Computed values

| Crystal | Symmetry | Case | Theory | Remark | Result |
|---|---|---|---|---|---|
| rhombohedral ordered Zr0.75Ti0.25N | R-3m, No. 166 | - | r2SCAN | - | phonon-limited resistivity at 300 K along the best direction in r2SCAN 20.57 μΩ cm |
| Ba5Ir6O18 | Im-3 | - | r2SCAN | - | energy of formation -1.57 eV/atom |
| chalcopyrite ZnSnP2 | - | element: Sn | r2SCAN+rVV10, calibrated | - | isomer shift of ¹¹⁹Sn 1.62 mm/s |
| NbMnPd6 | P4/mmm | - | r2SCAN | - | volume 15.1 Å³/atom |
| pseudowollastonite (CaSiO3) | C2/c, No. 15 | - | r2SCAN+rVV10 | without LO-TO splitting | top optical phonon 1176 cm-1 |
| monoclinic Cu2CdSiTe2S2 | C2, No. 5 | - | DD-r2SCANH with spin-orbit coupling | - | calculated band gap 1.61 eV |
| cubic TlLa4Te3 | Pm-3m, No. 221 | - | r2SCAN+rVV10 | - | bulk modulus 58 GPa |
| A15 Mo3Al(221) surface | Pm-3n, No. 223 | - | r2SCAN | - | work function 4.14 eV |